DFT results

At the PBEsol on HSE06 geometries level, Ti_i in GaN (charge +1, spin 3/2, about C3v symmetry, nucleus: N with 4 Ga at 1.96 to 2.03 Å and 1 Ti at 2.38 Å, 2.38 Å from the atom with the most spin, mean of 3 alike) (remark: the ground state is unsure) shows an isotropic ¹⁴N hyperfine coupling a of 5.95 MHz, an axial ¹⁴N hyperfine coupling b (A∥ = a + 2b) of 0.49 MHz, a quadrupole coupling eQVzz/h of ¹⁴N of 0.48 MHz and a net spin on the atom (in its Voronoi cell) of 0.053 electrons.

At the PBEsol on HSE06 geometries level, Ge_Al in AlN (charge 0, spin 1/2, about Cs symmetry, nucleus: N with 3 Al at 1.86 to 1.90 Å and 1 Ge at 1.99 Å, 1.99 Å from the atom with the most spin, mean of 2 alike) (remark: this charge is never the stable one) shows an isotropic ¹⁴N hyperfine coupling a of 74.0 MHz, an axial ¹⁴N hyperfine coupling b (A∥ = a + 2b) of 5.68 MHz, a quadrupole coupling eQVzz/h of ¹⁴N of 1.51 MHz and a net spin on the atom (in its Voronoi cell) of 0.135 electrons.